DFT results

Task: estimate the RPBE + transition-state theory with r²SCAN vibrations result for ZrSi2 (Cmcm, orthorhombic) (off-stoichiometric, +0.2 at.% Zr) (remark: the same calculation in r2SCAN missed its lab check on diffusion in compounds; a lower path may exist).
Answer: Arrhenius activation energy at 300 °C of the net-transport (not tracer) diffusivity of Zr (along b) 2.21 eV, log10 of the net-transport (not tracer) diffusivity of Zr in cm²/s at 100 °C (along b) -38.4, log10 of the net-transport (not tracer) diffusivity of Zr in cm²/s at 300 °C (along b) -27.9 and log10 of the net-transport (not tracer) diffusivity of Zr in cm²/s at 400 °C (along b) -25.0

Q: What does RPBE + transition-state theory with r²SCAN vibrations give for Al3Zr (I4/mmm, tetragonal) (off-stoichiometric, +0.2 at.% Al, Strukturbericht D0_23) (remark: the same calculation in r2SCAN missed its lab check on diffusion in compounds; a lower path may exist)?
A: The Arrhenius activation energy at 300 °C of the net-transport (not tracer) diffusivity of Zr (in the basal plane) is 3.27 eV, the log10 of the net-transport (not tracer) diffusivity of Zr in cm²/s at 100 °C (in the basal plane) is -46.4, the log10 of the net-transport (not tracer) diffusivity of Zr in cm²/s at 300 °C (in the basal plane) is -31.3 and the log10 of the net-transport (not tracer) diffusivity of Zr in cm²/s at 400 °C (in the basal plane) is -27.0.

Task: estimate the RPBE + transition-state theory with r²SCAN vibrations result for Zr4Al3 (P6/mmm, hexagonal) (off-stoichiometric, +0.2 at.% Zr) (remark: the same calculation in r2SCAN missed its lab check on diffusion in compounds; leaves out a mechanism that could be faster; a lower path may exist).
Answer: Arrhenius activation energy at 300 °C of the net-transport (not tracer) diffusivity of Zr (along c) 2.90 eV, log10 of the net-transport (not tracer) diffusivity of Zr in cm²/s at 100 °C (along c) -39.3, log10 of the net-transport (not tracer) diffusivity of Zr in cm²/s at 300 °C (along c) -25.6 and log10 of the net-transport (not tracer) diffusivity of Zr in cm²/s at 400 °C (along c) -21.8

Task: estimate the RPBE + transition-state theory with r²SCAN vibrations result for ZrSi (Cmcm, orthorhombic) (off-stoichiometric, +0.2 at.% Si) (remark: the same calculation in r2SCAN missed its lab check on diffusion in compounds; a lower path may exist).
Answer: Arrhenius activation energy at 300 °C of the net-transport (not tracer) diffusivity of Zr (along a) 3.07 eV, log10 of the net-transport (not tracer) diffusivity of Zr in cm²/s at 100 °C (along a) -46.9, log10 of the net-transport (not tracer) diffusivity of Zr in cm²/s at 300 °C (along a) -32.5 and log10 of the net-transport (not tracer) diffusivity of Zr in cm²/s at 400 °C (along a) -28.4

Q: What does PBEsol + transition-state theory with r²SCAN vibrations give for ZrAl (Cmcm, orthorhombic) (stoichiometric compound) (remark: the same calculation in r2SCAN missed its lab check on diffusion in compounds; a lower path may exist)?
A: The Arrhenius activation energy at 300 °C of the net-transport (not tracer) diffusivity of Zr (along b) is 4.41 eV, the log10 of the net-transport (not tracer) diffusivity of Zr in cm²/s at 100 °C (along b) is -59.7, the log10 of the net-transport (not tracer) diffusivity of Zr in cm²/s at 300 °C (along b) is -38.9 and the log10 of the net-transport (not tracer) diffusivity of Zr in cm²/s at 400 °C (along b) is -33.2.

Task: estimate the RPBE + transition-state theory with r²SCAN vibrations result for Zr2Si (I4/mcm, tetragonal) (off-stoichiometric, +0.2 at.% Zr) (remark: the same calculation in r2SCAN missed its lab check on diffusion in compounds; a lower path may exist).
Answer: Arrhenius activation energy at 300 °C of the net-transport (not tracer) diffusivity of Zr (in the basal plane) 4.94 eV, log10 of the net-transport (not tracer) diffusivity of Zr in cm²/s at 100 °C (in the basal plane) -69.0, log10 of the net-transport (not tracer) diffusivity of Zr in cm²/s at 300 °C (in the basal plane) -45.9 and log10 of the net-transport (not tracer) diffusivity of Zr in cm²/s at 400 °C (in the basal plane) -39.3